| Compound | Space group | Case | Theory | Remark | Result |
|---|---|---|---|---|---|
| amorphous InGaZnO4 | - | In atom (bonded to 5 O and 1 H; to 6 O without the defect; 2.23 Å from the defect) at an O vacancy holding one H (charge +1; as H on metal; the missing O was bonded to 1 In, 1 Ga and 1 Zn; nearest metals Ga at 2.0 Å, In at 2.3 Å, Zn at 2.5 Å, Ga at 2.8 Å and Ga at 3.2 Å) | LAK on r2SCAN geometries | such values missed their lab check, which had only other elements; a learned potential made the glass | ¹¹⁵In C_Q -228 MHz |
| CrB-type nickel monoboride | - | structure optimized with r2SCAN, axes chosen so that b > c > a | LAK + Boltzmann transport with a constant mean free path | the same calculation in r2SCAN missed its lab check | 295 K Hall concentration (unsigned, from the mean Hall coefficient) 4.17 ×10²² cm⁻³; μ$_{Hall}$/ℓ (T = 295 K, MFP ℓ in nm) 1.37 cm²/(V s) |
| an O vacancy near the interface of SiO2 on the polar faces of GaN | - | 1.8 Å into the amorphous SiO2 from interface 2, the N face, (000-1), of GaN against SiO2, at a site bonded to 1 Ga + 1 Si | hybrid DFT (HSE06) | one site in one model; a metastable level; the defect moves or rebonds away from this site; not converged with the cell's size; this method missed its lab check | (+2/+1) charge transition level above the VBM of GaN 2.72 eV; thermodynamic transition level (+2/+1), energy below the conduction band edge of GaN 0.49 eV; E$_{t}$ − E$_{v}$ (+2/+1), a-SiO$_{2}$ 3.77 eV; conduction band minimum of amorphous SiO$_{2}$ minus the (+2/+1) charge transition level 3.70 eV; (+1/0) charge transition level above the VBM of GaN 1.33 eV; thermodynamic transition level (+1/0), energy below the conduction band edge of GaN 1.88 eV |
| 4H-carborundum | - | O$_{C}$-H$_{i}$, most stable configuration of each charge state | hybrid DFT (HSE06) | the pair may not be bound; not checked against measurements | minimum eigenvalue of the elastic dipole tensor P(q = +3), electron chemical potential at the VBM (positive for a defect that expands the host) -6.5 eV; P$_{2}$ (principal elastic dipole components ordered P$_{1}$ ≤ P$_{2}$ ≤ P$_{3}$, positive = expansive), q = +3, E$_{F}$ = E$_{VBM}$ 3.7 eV; highest principal component of the elastic dipole tensor, P$_{max}$ (charge state +3, Fermi level at the valence band maximum, positive for expansion of the host) 8.0 eV |
| amorphous In-Ga oxide (In:Ga = 1:1) | - | In atom (bonded to 6 O; 3.89 Å from the defect) at an O vacancy (charge 0; the missing O was bonded to 3 In and 1 Ga; nearest metals Ga at 1.8 Å, In at 1.8 Å, In at 2.2 Å, In at 2.5 Å and Ga at 3.3 Å) | DFT (r2SCAN) | not checked against measurements; a learned potential made the glass; with the core hole its sign may differ | In 1s binding energy shift in the initial-state approximation, relative to the In mean in the pristine film 0.11 eV; In 1s binding energy shift in the initial-state approximation, relative to the same atom without the defect 0.17 eV |
| gaseous CCl2BrI | - | name: bromodichloroiodomethane | binary-encounter-Bethe (BEB) theory on Hartree-Fock orbitals with an ωB97M-V threshold | not checked against measurements | electron-impact ionisation rate coefficient for Maxwellian electrons at kT = 2 eV 4.8e-16 m³/s; electron-impact ionisation rate coefficient for Maxwellian electrons at kT = 3 eV 3.9e-15 m³/s; electron-impact ionisation rate coefficient for Maxwellian electrons at kT = 5 eV 2.5e-14 m³/s; electron-impact ionisation rate coefficient for Maxwellian electrons at kT = 10 eV 1.2e-13 m³/s |
| Cl on O's site in amorphous In-Ga-Zn oxide (In:Ga:Zn = 2:1:2) | - | Fermi level at the conduction band minimum, against ½Cl2 and ½O2 | DD-PBE0 | a learned potential made the glass; not checked against measurements | standard deviation of the defect formation energy across sites (q = +1) 0.42 eV |
| lone Cu adatom on the In-alloyed Mo(110) surface, with In in 25% of top-layer sites | - | - | transition-state theory on r2SCAN+rVV10 | not checked against measurements; the added element's arrangement is assumed | Γ$_{hop}$ per path in the easiest direction at 25 °C 2.1 s⁻¹; Γ$_{hop}$ per path in the easiest direction at 100 °C 580 s⁻¹; Γ$_{hop}$ per path in the easiest direction at 250 °C 360000 s⁻¹; Γ$_{hop}$ per path in the easiest direction at 400 °C 1.3e+07 s⁻¹ |
| M-phase (P21/c) ZrO$_{2}$ (100) film with 6 layers of metal ions and vacuum on both sides | - | both in-plane lattice parameters strained by +3%, bare faces | one-shot HSE06 on r2SCAN+rVV10 orbitals and geometries | not checked against measurements; the k-mesh can miss a band edge | ionisation energy (mean of both faces) 8.32 eV; average electron affinity (EA) of the top and bottom surfaces 3.29 eV; theoretical VBM–CBM gap (counting any surface states) 5.03 eV |
| HfO$_{2}$ in space group Pca2₁ (No. 29) | - | (001) layer strained biaxially by -3%, no domain walls, long axis as 1 and polarization direction as 3, fluorite taken as the nonpolar reference | DFT (PBEsol) | not checked against measurements | piezoelectric constant e$_{33}$ -0.43 C/m²; piezoelectric constant e$_{31}$ -0.69 C/m²; piezoelectric constant e$_{32}$ -1.54 C/m²; piezoelectric constant e$_{15}$ 0.04 C/m²; piezoelectric constant e$_{24}$ 0.89 C/m² |
| dissociation of adsorbed CH2NCCH into adsorbed CH2NCC and H on the Ni/Si-terminated NiSi(111) surface | - | - | RPBE//rev-vdW-DF2 | the surface itself rearranges; the barrier may be too low, as DFT didn't follow the whole path | forward activation barrier from the adsorbed reactant 1.72 eV; transition-state energy referenced to the vapour-phase reactant -0.84 eV |
| [Fe(NH$_{3}$)(H$_{2}$O)$_{5}$]^3+ + NH$_{3}$ <=> [Fe(NH$_{3}$)$_{2}$(H$_{2}$O)$_{4}$]^3+ + H$_{2}$O (aqueous) | - | - | ωB97M-V/C-PCM//B3LYP-D4 with no outer waters | the same calculation in ωB97M-V/SMD missed its lab check | log stability constant (log₁₀ K) at 25 °C 6.7 |
| nitrogen substituting for oxygen in amorphous indium gallium oxide with In:Ga = 1:2 | - | at an O site with original Ga–O bond lengths of 1.87, 1.88 and 2.04 Å, E$_{F}$ at the CBM, referenced to ½N$_{2}$ and ½O$_{2}$ | DD-PBE0 | a learned potential made the glass; not checked against measurements, and a related check on crystals missed; a single hole may be bound too weakly; one site in one model | formation energy in charge state 0 4.37 eV |
| gas-phase dissociation SH(OMe) → S(OMe) + H | - | - | CCSD(T)//ωB97X-D3(BJ) | not checked against measurements | ΔE$_{diss}$(0 K) 3.26 eV |
| Sc substituting for Hf at the 180° domain wall on (100) in ferroelectric orthorhombic (Pca2_1) HfO$_{2}$ | - | with the tetragonal pattern reversed and the polar layers in register, charge -1, defect at (0, 0, 0) of the non-polar parent's cell, one defect per 51 Å² of wall | r2SCAN+rVV10 | - | minimum bond length at Sc in the minimum-energy configuration at the domain wall 2.04 Å; Bader partial charge of the scandium atom at its most favorable site at the domain wall 2.12 e; shortest Sc bond length in the preferred domain 2.05 Å; Bader charge of Sc in its preferred domain 2.14 e |
| clean TiN(100) | - | tetrakis(dimethylamido)molybdenum adsorbed on a full inhibitor layer of butanethiol (bound by BuSH → C4H9S* + ½ H2; 5.6 per nm²), less one molecule per cell,, slab cell with a surface area of 1.78 nm² | transition-state theory on rev-vdW-DF2//r2SCAN+rVV10 | not checked against measurements; its electronic state is in doubt; the reference layer relaxed to a lower form; with estimated vibrations | log10(k$_{des}$/s⁻¹) for molecular desorption at 150 °C 12.1 |
| Ta(NtBu)(NEt2)3 adsorbed on amorphous Si3N4 with 4.3 NH2 and 4.3 NH per nm² | - | coverage 0.43 per nm², intact | ωB97M-V//r2SCAN+rVV10 | not checked against measurements; one small patch, and a learned potential made the glass; the surface is metastable, as it has a lower form | electronic adsorption energy ΔE$_{ads}$, exothermic negative -1.38 eV |
| a shorted capacitor of tetragonal (P42/nmc) ZrO2 (100) between Mo(110) electrodes | - | 8 cation planes thick, clamped to the polar phase's lattice, pseudocubic indices, fourfold axis in the plane along the polar phase's long axis, bcc Mo strained to fit the film, abrupt single-domain model | PBEsol on r2SCAN+rVV10 geometries | not checked against measurements | change in the capacitor's total energy on going from the polar film to this phase 31 meV per formula unit; part of the energy relative to the polar capacitor that comes from the two interfaces and the field -0.05 J/m² |
| isolated Ne⁰–Tc⁰ atom pair | - | energies in the center-of-mass system, collision at zero impact parameter, lowest state found | scalar-relativistic ωB97M-V | not checked against measurements | distance of closest approach at 1000 eV 0.4764 Å; distance of closest approach at 3000 eV 0.3113 Å |
| an adlayer of atomic F on Si/Ti-terminated C54-TiSi2(131) (axes a < b < c) | - | 1.11 nm² cell | optB88-vdW//rev-vdW-DF2 | not checked against measurements; the surface itself rearranges; at best metastable in rev-vdW-DF2 | adsorbate formation energy averaged over the layer, 16.3 nm⁻², with the chemical potential set by F$_{2}$(g) -3.81 eV |
| dissociation of adsorbed SiN(CH$_{3}$)$_{2}$ into adsorbed N(CH$_{3}$)$_{2}$ and an adsorbed Si atom on Si-terminated CoSi$_{2}$(111) | - | - | optB88-vdW//rev-vdW-DF2 | the same calculation in rev-vdW-DF2 missed its lab check; the saddle has no imaginary mode on a rigid slab | forward activation barrier from the adsorbed reactant 0.40 eV |
| the gas-phase reaction ZnH(OiPr) → ZnH2 + Me2CO | - | - | ωB97M-V//PBE0-D3(BJ) | not checked against measurements | reaction enthalpy at 298 K 89.0 kJ mol⁻¹; ΔG (298 K, 1 bar) 45 kJ mol⁻¹; ΔG (500 K, 1 bar) 15 kJ mol⁻¹; ΔG (700 K, 1 bar) -15 kJ mol⁻¹ |
| reaction Si(CH3)3(N(C(CH3)(NCH3))(CH3))* → Me-amd* + Si(CH3)3* on Cu(111) | - | Me-amd: N,N'-dimethylacetamidinate | harmonic transition-state theory on RPBE//rev-vdW-DF2 | - | log10(k$_{rev}$/s⁻¹) at 300 °C, per site at unit coverages -4.6; log10 of the reaction probability per gas-surface collision at 300 °C -29.9 |
| hydroxylated α-cristobalite SiO$_{2}$(101) (single silanols, 4.9 OH/nm²) | - | band of the wag of SiH2 bonded to two O (mixed with the Si-O stretch of OH bonded to Si; one mode per cell) at the reacting site after the step O-SiH3* + H2O → O-SiH2(OH)* + H2 (earlier: SiH3(NiPr2) binds at O-H and loses NiPr2 as HNiPr2), A$_{cell}$ = 1.6 nm² | r2SCAN+rVV10 | the product may have lower forms | relative contribution of the named vibration to the band 61 % |
| t-phase HfO$_{2}$ (P42/nmc) with 6.25% Al (cation-site basis) and 1.56% compensating O vacancies (O-site basis) | - | coherent with the (001) plane of the polar phase at -3% biaxial strain, in its own most stable orientation, one SQS supercell (Hf$_{30}$Al$_{2}$O$_{63}$) | DFT (PBEsol) | the same calculation in r2SCAN+rVV10 missed its lab check; the tetragonal cell is distorted, and is tetragonal only on average | mean static relative permittivity at constant strain 27.5; static ε$_{zz}$ at fixed strain (z along both the film normal and the fourfold axis) 21.5; lowest eigenvalue of the clamped static dielectric tensor 20.6; intermediate principal static dielectric constant at constant strain 30.5; ε$_{max}$^S (static, largest principal value) 31.2 |
| elementary step Ru(C2H5)Cl3* + H* → RuCl3* + C2H6* on Ru(0001) | - | - | rev-vdW-DF2 | this method puts whole depositions too far uphill | reaction energy at infinite separation of the adsorbed species 0.56 eV |
| (100) surface of LiF | - | reaction Li* + F* + HCl(g) → LiCl* + HF(g) at a top Li atom (originally bonded to 5 F), A = 1.18 nm² per surface cell | ωB97M-V//r2SCAN+rVV10 | not checked against measurements | reaction energy for uptake of the ligand 0.25 eV |
| gas-phase ion-pair formation e⁻ + TaCl5(NCMe) → TaCl4(NCMe)⁺ + Cl⁻ + e⁻ | - | NCMe: acetonitrile | B2GP-PLYP-D3(BJ)//ωB97X-D3(BJ) | not checked against measurements | thermodynamic threshold (T = 0 K) 6.52 eV |
| Ta(NH$_{3}$)Br$_{5}$* dissociation to Ta(NH$_{2}$)Br$_{5}$* + H* over ε-TaN(10$\bar{1}$1) with N termination | - | - | harmonic transition-state theory on rev-vdW-DF2 | this method missed its lab check on barriers | log10 of the rate constant of the forward reaction in s⁻¹ at 200 °C 10.8; log10 of the rate constant of the forward reaction in s⁻¹ at 300 °C 11.1; log10 of the rate constant of the forward reaction in s⁻¹ at 400 °C 11.3; log10(k$_{rev}$/s⁻¹) at 300 °C, per site at unit coverages -1.7 |
| titanium trialuminide (TiAl$_{3}$) | I4/mmm | point defect Cu$_{Al}$, energetically preferred site among the inequivalent ones | PBEsol on r2SCAN geometries | not checked against measurements | solution energy of Cu relative to bulk Cu and bulk Al 0.71 eV |
| polar orthorhombic ZrO$_{2}$ (space group 29) with cation-site Be at 3.12% and compensating O vacancies on 1.56% of the O sublattice | - | zero external stress, single Zr$_{31}$BeO$_{63}$ SQS cell, concerted ferroelectric switching by O migration across the cation layers via Pbcm | r2SCAN+rVV10 | not checked against measurements | polarization reversal barrier 135.4 meV per formula unit; E$_{reversed}$ − E$_{initial}$ (dopants fixed in place) 13.3 meV per formula unit; spontaneous polarization P$_{s}$ (half the switched charge along c) 70.2 μC cm⁻² |
| wurtzite CdS | P63mc | interstitial H | hybrid DFT (HSE06) | a charge may not be stable | ε(+1/−1) − E$_{v}$ 2.16 eV; E$_{c}$ − ε(+1/−1) 0.07 eV |